Computed values

Crystal & Symmetry & Case & Functional & Result \\
\hline
Mg3PI3 & Pm & - & WC & mean atomic volume 34.4 Å3/atom \\
CaIn₂Si₂ & #164 & - & DFT-r2SCAN & D_calc 4.434 g/cm3; mean nearest-neighbour distance 2.750 angstrom; unit-cell parameter a 4.395 angstrom; lattice parameter c 7.296 angstrom; mean bond length between the Si site and its 7 nearest neighbours 2.887 angstrom \\
P₂Sb₂S₃ & #166 & - & r²SCAN+D3(BJ) & DOS within ~0.2 eV of EF 0.210 states/eV per atom \\
Zr₄RuCu & #65 & under biaxial strain of +1% in the (100) plane & DFT-PBEsol & DOS within ~0.2 eV of EF 0.645 states/eV per atom; strain energy 2.223 meV atom⁻¹; average in-plane normal stress (+ tensile, − compressive) 1.893 GPa \\